Calculated properties

Q: What does r2SCAN give for TiAuIn (F-43m)?
A: The average net Bader charge per Ti atom is 1.49 e, the average net Bader charge per Au atom is -1.79 e and the average net Bader charge per In atom is 0.30 e.

Q: What does r2SCAN+rVV10 give for C$_{11}$H$_{9}$FN$_{2}$O$_{2}$ (P$\bar{1}$)?
A: The average net Bader charge per C atom is 0.42 e, the average net Bader charge per H atom is 0.13 e, the average net Bader charge per O atom is -1.23 e, the average net Bader charge per N atom is -1.32 e and the average net Bader charge per F atom is -0.68 e.

Q: What does r2SCAN give for K2SbCl3F2 (P212121)?
A: The average net Bader charge per K atom is 0.88 e, the average net Bader charge per Sb atom is 1.97 e, the average net Bader charge per Cl atom is -0.73 e and the average net Bader charge per F atom is -0.78 e.

Task: estimate the r2SCAN result for La$_{2}$Cu$_{3}$ZnGe$_{4}$ (P$\bar{4}$m2).
Answer: average net Bader charge per La atom 1.53 e, average net Bader charge per Cu atom -0.27 e, average net Bader charge per Zn atom 0.09 e and average net Bader charge per Ge atom -0.59 e